Computed values

Formula & Case & Theory & Remark & Surface energy (mean of both faces, relative to the crystal and free HCl and H2O at 0 K) [J/m²] & Energy relative to the bulk monoclinic (P21/c) phase and free HCl and H2O at 0 K [meV per cation] & Energy change from the bare film (per O replaced by 2 Cl, taking up HCl and giving off H2O, negative if favorable) [eV] & Magnitude of the difference between its faces' vacuum levels [eV] \\
\hline
vacuum-separated HfO₂ (110) slab containing 8 cation layers and constructed from the monoclinic structure (space group P21/c) & exchange of one O for 2 Cl on both faces, 1 per face per 38 Å² cell & r²SCAN on r²SCAN+rVV10 geometries & not checked against measurements & 0.73 & 215.5 & -2.207 & 0.00 \\